DFT results

* amorphous Al$_2$O$_3$ surface bearing 7.2 OH groups per nm², tetrakis(dimethylamido)hafnium adsorbed on a full inhibitor layer of acetylacetone (enol) (bound by Hacac + OH* → C5H7O2* + H2O; 3.6 per nm²), 1.11 nm² cell, gas at 10 Pa: transition-state theory on r²SCAN+rVV10 (remark: not checked against measurements; one patch of a glass that a learned potential made; the slab has a lower form; with estimated vibrations) log10 of the equilibrium fractional coverage of the molecular (non-dissociated) precursor state at 250 °C, ignoring its reactions -12.3
* bare Ru(0001) surface, RuO4 adsorbed on a full inhibitor layer of N,N-dimethylaniline (bound by PhNMe2 → C8H10N* + ½ H2; 1.9 per nm²), 1.57 nm² cell, gas at 10 Pa: transition-state theory on optB88-vdW//r²SCAN+rVV10 (remark: not checked against measurements; its electronic state is in doubt; with estimated vibrations) log10 of the equilibrium fractional coverage of the molecular (non-dissociated) precursor state at 250 °C, ignoring its reactions 0.0
* methylated amorphous SiO2 (a model of SiOCH), with 2.8 Si-CH3 and 1.4 OH per nm², tricarbonyl(trimethylenemethane)ruthenium adsorbed, 1.45 nm² cell, gas at 10 Pa: transition-state theory on HSE06-D3(BJ)//r²SCAN+rVV10 (remark: not checked against measurements; one patch of a glass that a learned potential made; the slab may have a lower form) log10 of the equilibrium fractional coverage of the molecular (non-dissociated) precursor state at 250 °C, ignoring its reactions -7.6
* bare Cu(111) surface, (cyclopentadienyl)tris(dimethylamido)hafnium adsorbed on a full inhibitor layer of CF3COOH (bound by CF3COOH → C2O2F3* + ½ H2; 6.1 per nm²), 1.48 nm² cell, gas at 10 Pa: transition-state theory on optB88-vdW//r²SCAN+rVV10 (remark: not checked against measurements; the adsorbed precursor is ionized, so this holds only at about one per cell; with estimated vibrations) log10 of the equilibrium fractional coverage of the molecular (non-dissociated) precursor state at 250 °C, ignoring its reactions -3.1
* clean TiN(100) surface, tricarbonyl(trimethylenemethane)ruthenium adsorbed on a full inhibitor layer of trichloro(propyl)silane (bound by Si(nPr)Cl3 → SiC3H7Cl2* + Cl*; 1.7 per nm²), less one molecule per cell,, 1.78 nm² cell, gas at 10 Pa: transition-state theory on optB88-vdW//r²SCAN+rVV10 (remark: not checked against measurements; its electronic state is in doubt; with estimated vibrations) log10 of the equilibrium fractional coverage of the molecular (non-dissociated) precursor state at 250 °C, ignoring its reactions -2.5
* amorphous Si$_3$N$_4$ surface with 4.3 NH$_2$ nm⁻² and 4.3 NH nm⁻², MoF6 adsorbed, 1.16 nm² cell, gas at 10 Pa: transition-state theory on optB88-vdW//r²SCAN+rVV10 (remark: not checked against measurements; one patch of a glass that a learned potential made; the slab has a lower form) log10 of the equilibrium fractional coverage of the molecular (non-dissociated) precursor state at 250 °C, ignoring its reactions -3.7
* amorphous HfO$_2$ surface bearing 6.7 OH groups per nm², tetrakis(dimethylamido)hafnium adsorbed on a full inhibitor layer of aniline (bound by aniline + OH* → C6H6N* + H2O; 4.2 per nm²), 1.19 nm² cell, gas at 10 Pa: transition-state theory on r²SCAN+rVV10 (remark: not checked against measurements; one patch of a glass that a learned potential made; with estimated vibrations) log10 of the equilibrium fractional coverage of the molecular (non-dissociated) precursor state at 250 °C, ignoring its reactions -9.2
* bare W(110) surface, trimethylaluminium adsorbed, 1.13 nm² cell, gas at 10 Pa: transition-state theory on rev-vdW-DF2//r²SCAN+rVV10 (remark: this method missed its lab check on desorption) log10 of the equilibrium fractional coverage of the molecular (non-dissociated) precursor state at 250 °C, ignoring its reactions 0.0